- BaYCuCoO5 (P4mm), +1% uniaxial strain along [100]: PBEsol (remark: doubtful) DOS within ~0.2 eV of EF 0.395 states/eV per atom, degree of spin polarisation around EF -32.74 %
- ScSbSeTe2 (R3m), -3% biaxial strain in the (0001) plane: r²SCAN+rVV10 (remark: doubtful) DOS within ~0.2 eV of EF 0.020 states/eV per atom
- CdZn3 (Pmm2): LDA (VWN) DOS within ~0.2 eV of EF 0.274 states/eV per atom, average vF 11.02 10⁵ m/s
- Pb2NbSnO6 (Pmm2): PBEsol DOS within ~0.2 eV of EF 0.131 states/eV per atom
- Ti3PtAl4 (Pm): PBE DOS within ~0.2 eV of EF 0.707 states/eV per atom
- orthorhombic Cu₃CSe (Pmmm, orthorhombic): PBE DOS within ~0.2 eV of EF 0.758 states/eV per atom
- tetragonal CoNiAl₂ (P4/mmm, tetragonal): LDA DOS within ~0.2 eV of EF 0.676 states/eV per atom, average vF 3.336 10⁵ m/s, largest atomic spin magnetic moment 0.000 μB
- hexagonal WReS₄ (P-6m2, hexagonal), at a pressure of 6 GPa: rSCAN DOS within ~0.2 eV of EF 0.427 states/eV per atom, degree of spin polarisation around EF 24.40 %, largest atomic spin magnetic moment 0.435 μB
- hexagonal Hf₂P (P-62m, hexagonal): RPBE DOS within ~0.2 eV of EF 0.734 states/eV per atom
- orthorhombic W₃Nb (Cmmm, orthorhombic): PBEsol DOS within ~0.2 eV of EF 0.398 states/eV per atom, average vF 7.457 10⁵ m/s, Voigt–Reuss–Hill shear modulus 130.2 GPa, Young's modulus (Voigt–Reuss–Hill average) 339.3 GPa, Drude plasma energy ħω_p averaged over directions 7.047 eV, product of resistivity and electron mean free path, averaged over directions 9.168 10⁻¹⁶ Ω m²
- tetragonal diplatinum silicide (I4/mmm, tetragonal), +3.6% (110) biaxial strain: vdW-DF DOS within ~0.2 eV of EF 0.298 states/eV per atom, average vF 9.459 10⁵ m/s, total energy per atom referenced to zero strain 45.32 meV per atom, avg. in-plane stress (+ = tension) 11.07 GPa
- tetragonal Ni₂TlS₂ (I4/mmm, tetragonal): r2SCAN DOS within ~0.2 eV of EF 0.930 states/eV per atom